We ran GGA-PBE on Cu3Al3N2F6 in #115 (at p = 2 GPa) and found that its average volume per atom is 10.6 Å3/atom. We ran PET-OMat-S+D3(BJ) (machine-learned potential) on Cu2PbTiSe4 in #82 and found that its average volume per atom is 24.5 Å3/atom. When ScBN2 in #187 (cell parameters taken from AlBN2) is calculated with DFT-LDA, the N(E) within ~0.2 eV of EF is 0.435 states/eV per atom and the mean Fermi speed is 2.738 10⁵ m/s. We ran PET-OMat-S (machine-learned potential) on NbSiC2 in #156 and found that its C44 is 25.35 GPa. We ran DFT-LDA on La3ScO6 in #156 (cell parameters taken from La3GdO6) and found that its avg. NN distance rNN is 2.301 Å and its ⟨d⟩ from the Sc site to its 4 NNs is 2.171 Å. We ran GGA-PBEsol on LiMg14BiO16 in #123 (biaxial ε∥ = +2%, (001) plane) and found that its unit-cell edge length a is 8.755 Å, its c-axis lattice parameter is 4.263 Å, its mass density is 4.128 g/cm^3, its avg. NN distance rNN is 2.079 Å, its minimum first-shell distance around Li is 2.132 Å and its distance from Li to its farthest first-shell neighbor is 2.247 Å. When CuCd in #227 is calculated with r²SCAN, the average volume per atom is 16.0 Å3/atom. When NbCoCu in #74 (biaxial ε∥ = -1.6%, (001) plane) is calculated with PET-OMat-S (machine-learned potential), the strain energy is 5.913 meV per atom and the mean in-plane normal stress in the tension-positive convention is -4.529 GPa.